* cubic NiSi2 (Fm-3m, #225), Ni on Si's site paired with one Si vacancy: r²SCAN + transition-state theory with r²SCAN vibrations (remark: this method missed its lab check on diffusion in compounds) base-10 logarithm of the defect diffusivity in cm²/s at 300 °C -16.1